Calculated properties

crystal, space group, system, method, remark, result
acetic acid adsorbed on bare TaC(100), -, "coverage 0.78 per nm², intact", rev-vdW-DF2, the same calculation in r2SCAN+rVV10 missed its lab check, adsorbate binding energy Eb (more negative = stronger binding) -1.12 eV
cleavage of CH3CHCH2* into CH2CHCH2* and H* on the Al/Cu-terminated (101) surface of θ-phase CuAl2, -, -, harmonic transition-state theory on r²SCAN+rVV10//rev-vdW-DF2, the same calculation in rev-vdW-DF2 missed its lab check on barriers, log10 of the forward rate constant in s⁻¹ at 200 °C 8.3; log10 of the forward rate constant in s⁻¹ at 300 °C 9.3; log10 of the forward rate constant in s⁻¹ at 400 °C 9.9; common logarithm of the reaction probability per molecule striking the surface from the gas at 300 °C -4.0
"aqueous cleavage of the Si-C bond of SiF3-CH=CH2 (a cluster model of a low-k film, as made or after a plasma) by HF", -, "3 further explicit waters, etchant at 1 mol/L, associative path", r²SCAN-D4/SMD//B3LYP-D4, this method missed its lab check; the change with temperature is unreliable, log10 of the pseudo-first-order Eyring rate constant per bond in s⁻¹ at 80 °C and 1 mol/L etchant -1.3
polar orthorhombic (Pca21) HfO2 with Li on 6.25% of the cation sites and compensating vacancies on 4.69% of the O sites, -, "stress-free, one quasi-random Hf30Li2O61 cell, lowest unconstrained path found for polarization reversal in 32 formula units", DFT-PBEsol, not checked against measurements, energy barrier for polarization reversal 13.4 meV per formula unit
zinc-blende CdTe, -, "V_Te, charge 0, atom: Te with 4 Cd at 2.81 to 2.99 Å, 4.5 Å from the defect", r²SCAN ΔSCF, "such values missed their lab check, which had only other elements", Te 3d binding energy shift with respect to the pristine bulk -0.23 eV; initial-state contribution to the Te 3d core-level shift relative to the perfect crystal -0.19 eV; final-state term of the Te 3d CLS (referenced to the defect-free bulk) -0.04 eV
the reaction HCOOH* → HCOO* + H* on Ir(111) precovered with 3.9 CO per nm², -, 1.03 nm² cell, harmonic transition-state theory on RPBE//rev-vdW-DF2, "the reactant is unbound in this method, so this means little", log10 of the forward rate constant in s⁻¹ at 200 °C 9.0; log10 of the forward rate constant in s⁻¹ at 300 °C 9.7; log10 of the forward rate constant in s⁻¹ at 400 °C 10.2
amorphous In-Ga-Zn oxide (In:Ga:Zn = 3:2:1), -, "O atom (neighbours Ga at 1.91 Å (which has 5 O), In at 2.10 Å (6 O), In at 2.18 Å (6 O), In at 2.20 Å (6 O)), defect-free, quenched sample 5, 1 eV broadening, energy scale calibrated to ZnO's measured peak", r²SCAN with half a core hole, such values missed their lab check; a learned potential made the glass, O K-edge onset energy (σ = 0.25 Mb) 532.11 eV; O K-edge XAS centroid (528–548 eV) 539.32 eV; location of the 1st of 3 maxima in the O K-edge absorption cross-section 534.1 eV; O K-edge XAS peak position (peak 2 of 3) 538.9 eV; energy of the 3rd of 3 absorption maxima at the oxygen K edge 542.3 eV
amorphous In-Ga-Zn oxide (In:Ga:Zn = 5:1:6), -, "O atom (bonded to 1 In and 3 Zn; 2.95 Å from the defect) at interstitial H (charge -1; as H on metal; nearest metals Zn at 1.7 Å, Zn at 1.8 Å, Zn at 2.9 Å, Zn at 2.9 Å and In at 3.1 Å)", DFT (r2SCAN), "not checked against measurements; a learned potential made the glass; usually not the lowest form at this charge; without the cell's charged background, about 0.2 eV higher per unit of positive charge; with the core hole its sign may differ", "initial-state contribution to the O 1s binding energy shift from the average over O atoms in the defect-free film -0.14 eV; O 1s binding energy shift in the initial-state approximation, relative to the same atom without the defect -0.07 eV"
Si-terminated C49-TiSi2(021) surface with one Si atom 5.4 Å below it replaced by Ru, -, axes a < c < b, r²SCAN+rVV10 on rescaled rev-vdW-DF2 geometries, the same calculation in rev-vdW-DF2 missed its lab check on pure metals; the real surface would probably be partly covered by its own adatoms, energy to replace one silicon atom with ruthenium using the elemental solids as reservoirs 1.17 eV
monoclinic Ga2O3, -, "K_Ga, on the Ga site with 6 O neighbours at a mean 2.00 Å, net spin 0 μB at charge 0 and 1 μB at charge -1", DD-r²SCAN, "a lower electronic state was found; one charge is never the lowest (negative U); one vibration describes it poorly; the host also self-traps holes; such barriers missed their lab check, and real ones can be far lower", "classical thermal barrier for hole capture from the 1D configuration-coordinate model, starting charge state -1 0.42 eV"
the reaction ScCp3(g) + 1/2 Si2H6(g) → ScSi(s) + 3 CpH(g), -, -, optB88-vdW//rev-vdW-DF2, "this method missed its lab check, putting depositions too far uphill", E_elec(products) − E_elec(reactants) 1.53 eV; reaction Gibbs energy at 200 °C with all gaseous species at partial pressures of 1 bar 0.47 eV; reaction Gibbs energy at 300 °C with all gaseous species at partial pressures of 1 bar 0.24 eV; reaction Gibbs energy at 400 °C with all gaseous species at partial pressures of 1 bar 0.01 eV
RuOF4* → RuOF3* + F* on Ru(0001) precovered with 23.6 B/nm², -, 1.02 nm² cell, optB88-vdW//rev-vdW-DF2, the same calculation in rev-vdW-DF2 missed its lab check on clean surfaces' barriers; it may split as it lands; the layer has a lower arrangement that the search missed; the search may have missed a lower arrangement of the layer, transition-state energy relative to the adsorbed reactant 0.21 eV
"bare Si0.5Ge0.5(100), with buckled dimers (p(2×2))", -, "one impact of a neutral 35 eV Ar atom, incident along the normal, on a line that passes 0.80 Å from Ge at the top and 1.81 Å from Ge 1.5 Å below the top, slab at 0 K", r²SCAN molecular dynamics, "one trajectory, not a mean", maximum depth d_max of Ar below the topmost host atom (negative above it) 0.23 angstrom; minimum projectile–Ge distance along the trajectory 1.49 angstrom; minimum projectile–Si distance along the trajectory 1.70 angstrom; highest recoil energy among the slab's silicon atoms 6.81 eV; highest recoil energy among the slab's germanium atoms 16.76 eV
NH2 on AlN(0001) where there are three F to every four outermost Al atoms, -, "coverage 1.00 per nm², intact", r²SCAN+rVV10, not checked against measurements; the slab has an unscreened polarization field; a bond of the surface opens, adsorbate binding energy Eb (more negative = stronger binding) -2.36 eV
SiH3CH3 adsorbed on Si-terminated IrSi(011) (axes b < a < c) precovered with 7.6 Si per nm², -, 1.57 nm² cell, rev-vdW-DF2, this method missed its lab check on clean surfaces, adsorption energy ΔE_ads (exothermic negative) -0.39 eV
zinc-blende SiC, -, "Mo_Si, net spin 1 μB at charge +1 and 2 μB at charge 0", hybrid DFT (HSE06), such energies were too low in their lab check, "vertical transition energy for radiative electron capture, initial charge state +1 0.64 eV; vertical optical transition energy for electron ionization at q = 0 1.29 eV; Eem^vert (h⁺ capture, initial q = 0) 0.94 eV; E_opt (vertical), hole photoionization to the valence band from charge +1 1.59 eV"
wurtzite GaN, "P6_3mc, No. 186", "(V_Ga + Sc_Ga) complex, charge -3, atom: Sc with 4 N at 1.93 to 2.18 Å, part of the defect", r²SCAN ΔSCF, "such values missed their lab check, which had only other elements", "Sc 2p binding energy minus that of scandium substituting for gallium in charge state 0 -1.59 eV; initial-state component of the Sc 2p XPS chemical shift, referenced to scandium substituting for gallium in the 0 charge state -1.56 eV; core-hole screening contribution to the Sc 2p binding-energy shift with respect to substitutional Sc_Ga with charge 0 -0.03 eV"
CH3C(CH)O(ads) → CH3C(C)O(ads) + H(ads) on Al-terminated RuAl(100), -, -, harmonic transition-state theory on r²SCAN+rVV10//rev-vdW-DF2, the same calculation in rev-vdW-DF2 missed its lab check on barriers, log10 of the forward rate constant in s⁻¹ at 200 °C -2.0; log10 of the forward rate constant in s⁻¹ at 300 °C 0.5; log10 of the forward rate constant in s⁻¹ at 400 °C 2.3; log10 of the backward rate constant in site⁻¹ s⁻¹ at 300 °C and unit coverages 2.8
diamond-cubic Ge, -, "Zn_i, at the measured lattice, charge +1, spin 1/2, about Td symmetry, nucleus: Zn with 10 Ge at 2.56 to 2.88 Å, part of the defect and with the most spin", DD-PBE0 on HSE06 geometries, probably depends on the cell's size, zinc-67 nuclear quadrupole coupling constant (NQCC) 0.00 MHz; Voronoi atomic spin population ρ 0.212 electrons
rock-salt MgO, -, "(Sc_Mg + F_O) complex, charge +1, spin 1/2, about C2v symmetry, nucleus: O with 5 Mg at 2.04 to 2.13 Å and 1 Sc at 2.20 Å, 2.2 Å from the atom with the most spin, mean of 2 alike", PBEsol on HSE06 geometries, -, ¹⁷O isotropic hyperfine coupling constant -13.3 MHz; A_dip(¹⁷O) (A∥ = A_iso + 2A_dip) -3.33 MHz; ¹⁷O NQCC -0.19 MHz; Voronoi atomic spin population ρ 0.031 electrons
clean a-Al2O3 slab, -, "Zr atom (in Cl3Zr; bonded to 3 Cl, and to 2 O of the surface) of reacted ZrCl4 (split into Cl3Zr (on Al and O) and Cl (on Al)), coverage 0.90 per nm²", r²SCAN ΔSCF on r²SCAN+rVV10 geometries, "its lab check passed, but had no case like this; one small patch, and a learned potential made the glass; its calibration, in a metal, may not carry over; other products may be lower; less sure for a transition metal in a compound", "Zr 3d5/2 binding energy (referenced to the vacuum level of the adsorbate-free surface, calibrated to one measured line) 188.69 eV"
alpha-quartz SiO2, -, "(Hf_Si + B_Si) complex, charge 0, spin 1/2, about C1 symmetry, nucleus: B with 4 O at 1.40 to 1.49 Å, part of the defect, 1.48 Å from the atom with the most spin", hybrid DFT (HSE06), in a test radical the isotropic part was over 25% off the all-electron value, principal ¹¹B hyperfine coupling constant of smallest magnitude -17.2 MHz; middle ¹¹B hyperfine tensor eigenvalue (ordered by magnitude) -19.5 MHz; ¹¹B principal hyperfine component Azz (largest in magnitude) -26.7 MHz; core-polarization contribution to the ¹¹B isotropic hyperfine coupling constant 1.47 MHz
Cu(100) (clean surface), -, "O atom (in C5MoO5; bonded to C; one of 5 alike) of reacted Mo(CO)6 (split into C5MoO5 (on Cu) and CO (on Cu)), coverage 0.99 per nm²", RPBE ΔSCF on r²SCAN+rVV10 geometries, not checked against measurements; other products may be lower, O 1s XPS chemical shift (work function of the adsorbate-free surface added) from O bound to C in gas-phase molybdenum hexacarbonyl -3.12 eV
monoclinic HfO2, "P2_1/c, No. 14", "(Li_i + La_Hf) complex, charge +1, spin 1/2, about C1 symmetry, nucleus: Hf with 7 O at 2.01 to 2.21 Å, 2.21 Å from the atom with the most spin", r²SCAN on HSE06 geometries, -, Voronoi atomic spin population ρ -0.005 electrons
reaction Al(EtCp)Cl* → AlCl* + (EtCp)* on Al-terminated Ni2Al3(10-11), -, -, rev-vdW-DF2, this method puts whole depositions too far uphill, "reaction energy relative to isolated adsorbed species, without coadsorbate interactions -0.68 eV"
amorphous GeSe2, -, "one CO molecule, at one cell's bottleneck, centred 2.44 Å from the nearest atom of the undisturbed glass, closest contact C to Se 2.56 Å", r²SCAN on r²SCAN+rVV10 geometries, not checked against measurements; a learned potential made the glass; a lower path may be missing, Ea for permeation (highest transition state on the easiest route through the glass vs. the free gas) 1.04 eV
"In-Ga-Zn oxide (amorphous, 1:1:4 metal atomic ratio)", -, "Zn atom (bonded to 5 O; 3.99 Å from the defect) at interstitial H (charge -1; as H on metal; nearest metals In at 1.8 Å, In at 2.1 Å, Zn at 2.2 Å, Zn at 2.4 Å and Zn at 3.2 Å)", DFT (r2SCAN), such values missed their lab check; a learned potential made the glass; usually not the lowest form at this charge, ⁶⁷Zn quadrupolar coupling constant C_Q -12.6 MHz; asymmetry parameter η of the electric field gradient tensor 0.80
amorphous In-Zn-O with In:Zn = 1:2, -, "O atom (of a hydroxyl; neighbours In at 2.09 Å (which has 5 O), In at 2.17 Å (6 O); H at 0.980 Å; 0.98 Å from the defect) at interstitial H (charge +1; as a hydroxyl; nearest metals Zn at 2.3 Å, In at 2.6 Å, In at 2.8 Å, In at 2.9 Å and Zn at 3.2 Å), 1 eV broadening, energy scale calibrated to ZnO's measured peak", r²SCAN with half a core hole, not checked against measurements; a learned potential made the glass, X-ray absorption cross-section σ at O K-edge peak 1 of 2 0.85 Mb; σ_abs at O K-edge peak 2 of 2 1.39 Mb
"thermal ALD of NiSi2 on Si-terminated NiSi2(111) from Ni(EtCp)2, then SiH4, then H2", -, "doses: 10 Pa for 2 s then 100 Pa for 10 s then 100 Pa for 10 s, with 5 s purges", a mean-field microkinetic model on rev-vdW-DF2 (worse than guessing on published processes), "this model missed its lab check; growth from the precursor alone may be false; the model has no sink for the precursor's carbon, so any that stays limits growth; saturation is unsure, as dense layers rebuild the surface; no growth of NiSi2; that may be false, as this functional puts deposition too far uphill", net Ni GPC at 100 °C 0.066 atoms/nm²; net Si GPC at 100 °C 0.00 atoms/nm²
SrTiO3 in the cubic Pm-3m structure with 3.7% of the Ti atoms replaced by Mo (6.2×10²⁰ cm⁻³), -, "periodic array of neutral dopants, at the undoped r2SCAN lattice, site symmetry 4/mmm, no spin-orbit coupling", LAK on r²SCAN geometries, "not checked against measurements; another form is close in energy, and other methods may prefer it", "calculated Mo d in-gap level position (majority spin, mean) relative to the valence band maximum 2.02 eV; calculated minimum energy of the spin-majority Mo d level in the band gap, measured from the valence band maximum 1.92 eV; calculated E_top(Mo d, majority spin, in gap) − E_VBM 2.08 eV; occupation of the majority-spin Mo d level in the band gap 100 %; Mo weight of the majority-spin Mo d level in the band gap 58 %"
"Si(100)-(2×1), with one Cl on each dimer atom", -, "Ti atom (in C4H12O4Ti; bonded to 4 O, and to Cl of the surface) of reacted Ti(OMe)4 (turned into C4H12ClO4Ti (with Cl from the slab, on Si)), coverage 0.85 per nm²", r²SCAN ΔSCF on r²SCAN+rVV10 geometries, "its lab check passed, but had no case like this; its calibration, in a metal, may not carry over; other products may be lower; less sure, as electrons probably drifted into a level that the hole pulls down; less sure for a transition metal in a compound", "Ti 2p3/2 binding energy (referenced to the vacuum level of the adsorbate-free surface, calibrated to one measured line) 462.75 eV"
InGaZnO4, "P2/m, No. 10", "(O_i + W_In) complex, with its cations ordered, on the In site with 6 O neighbours at a mean 2.19 Å, net spin 1 μB at charge +2 and 0 μB at charge +1, in a metastable form at charge +1", HSE06 + one-dimensional multiphonon theory, "one charge is never the lowest (negative U); other routes probably dominate; such values missed their lab check badly, and real capture can be far faster", "hole capture cross-section σp at 150 K via direct multiphonon emission, defect charge q = +1 before capture 8e-21 cm²; hole capture cross-section σp at 450 K via direct multiphonon emission, defect charge q = +1 before capture 1.9e-19 cm²; Cp (300 K, direct multiphonon capture, defect charge q = +1 before capture) 5.9e-13 cm³/s; local Arrhenius activation energy of the cross-section for capturing a hole at charge +1, near 300 K 0.07 eV"